DFT results

Compound  Symmetry  Case  Theory  Result
BaSr3Mg2P3Cl3  Cm  -  HSE06  calculated VBM–CBM gap 1.17 eV
(110) zinc-blende BP surface  F-43m  8.0 Å thick film  LAK  valence band maximum below the vacuum level 6.00 eV
TiNbO4  Cmmm  (100) surface, 9.9 Å film  r2SCAN  work function Φ 4.79 eV
CdPbSTe  R3m  -  optB88-vdW  calculated largest eigenvalue gap in the neighborhood of the Fermi level 0.322 eV; calculated E_gap (HOMO-LUMO) 0.322 eV